Calculated properties

crystal  symmetry  system  method  remark  highest zone-center phonon [cm-1]
ordered Rb0.5Li0.5Br  Immm  at 1.5 GPa  r2SCAN+D3(BJ)-ATM  without LO-TO splitting  409
WAlO4  Cmmm  +1% biaxial strain in the (001) plane  PET-OMAD-S (machine-learned potential)  without LO-TO splitting  840
Y2ZnIn  Fm-3m  +1.5% biaxial strain in the (110) plane  r2SCAN meta-GGA  without LO-TO splitting  153
ordered In0.5Ga0.5S0.75Se0.25  P3m1  at 1.5 GPa  HSE06+D3  without LO-TO splitting  345